clean monoclinic HfO2(001) slab, surface Hf atom (bonded to 4 O, and to N of the adsorbate; 0.8 Å below the adsorbate-free surface's top heavy atom) beside intact adsorbed HfCp(NMe2)3, surface coverage 0.95 nm⁻² | r2SCAN ΔSCF on r2SCAN+rVV10 geometries (remark: its lab check passed, but had no case like this; the surface is metastable, as it has a lower form; partly dissociated, with a bond stretched by over 18%; its calibration, in a metal, may not carry over; a bond of the surface opens; less sure, as electrons probably drifted into a level that the hole pulls down; less sure for a transition metal in a compound) | core-level Hf 4f7/2 binding energy (from the vacuum level of the adsorbate-free surface, calibrated to one measured line) 21.97 eV